Calculated properties

Bi2CaSe4 in R-3m, rhombohedral, at T = 300 K
functional: r²SCAN+rVV10
heat-carrier mean free path (median): 24 nm
median speed of heat-carrying phonons: 1.5 km/s
median lifetime of the phonons responsible for heat conduction: 16 ps

RhAg3F6 in C2/m, monoclinic
functional: r2SCAN
remark: has imaginary modes
most negative vibrational frequency of the lattice: -49 cm⁻¹
maximum phonon wavenumber: 553 cm⁻¹
highest zone-centre LO frequency: 553 cm⁻¹

NbHoSr2O6 in P21/c, monoclinic, at T = 600 K
functional: r2SCAN
50% thermal conductivity accumulation frequency: 60 cm⁻¹
90% thermal conductivity accumulation frequency: 216 cm⁻¹

K4CsI5 in Immm, orthorhombic
functional: r²SCAN+rVV10
maximum phonon wavenumber: 140 cm⁻¹
highest zone-centre LO frequency: 140 cm⁻¹
average phonon frequency ⟨ω⟩: 73 cm⁻¹
Debye temperature from the mean phonon frequency: 139 K
width of the widest forbidden frequency range between phonon bands: 0 cm⁻¹
zero-point energy (ZPE): 13.5 meV/atom

LiBeAs in P4/nmm
functional: r2SCAN
average longitudinal optical (LO) phonon energy: 46 meV

Ge2TeS in P21/m
functional: r²SCAN + SOC
remark: The undoped crystal's own electrons and holes change the coefficient by 10 μV/K or more up to 10¹⁸ per cm³ at 600 K and up to 10¹⁹ at 900 K, and the second set's often at heavier doping and lower temperature too. Those values hang on the gap, and on giving electrons and holes the same relaxation time. r2SCAN usually makes a gap too narrow. HSE06 gives these bands a gap of 0.83 eV
relaxation-time-normalized electrical conductivity of the undoped crystal at 300 K: 2.9e-05 ×10¹⁸ per Ω m s
relaxation-time-normalized electrical conductivity of the undoped crystal at 600 K: 0.027 ×10¹⁸ per Ω m s
relaxation-time-normalized electrical conductivity of the undoped crystal at 900 K: 0.42 ×10¹⁸ per Ω m s

BaGe4O9 in P321, trigonal, 3d core orbital of germanium, reference: germanium, in space group 227
functional: r2SCAN
binding energy relative to the valence band maximum: 28.61 eV
core-level binding energy shift: -0.75 eV
initial-state CLS: -1.97 eV
relaxation contribution to the binding energy shift: 1.22 eV

GaMgF5 in C2221, orthorhombic
functional: r2SCAN
highest polar longitudinal optical phonon frequency: 664 cm⁻¹

HfMnCu2S4 in I-42m, tetragonal
functional: r2SCAN
maximum phonon wavenumber: 375 cm⁻¹
average phonon frequency ⟨ω⟩: 193 cm⁻¹
Debye temperature from the mean phonon frequency: 371 K
width of the widest forbidden frequency range between phonon bands: 82 cm⁻¹
zero-point energy (ZPE): 36.0 meV/atom
gravimetric heat capacity at constant volume (298 K): 0.372 J/g·K

Sr2MnMoN4 in Pmmn
functional: r2SCAN
remark: without LO-TO splitting
top zone-centre optical mode: 883 cm⁻¹

La2MgPtO6 in R-3, electrons
functional: HSE06 + SOC
Seebeck coefficient α for a doping density of 1e+18/cm³ at 600 K: -732 μV K⁻¹
Seebeck coefficient α for a doping density of 1e+19/cm³ at 600 K: -533 μV K⁻¹
Seebeck coefficient α for a doping density of 1e+20/cm³ at 600 K: -336 μV K⁻¹
Seebeck coefficient α for a doping density of 1e+21/cm³ at 600 K: -151 μV K⁻¹

Ga3RuScY2Ge2 in Amm2, orthorhombic
functional: r2SCAN
median phonon energy weighted by contribution to the resistivity at 77 K: 16 meV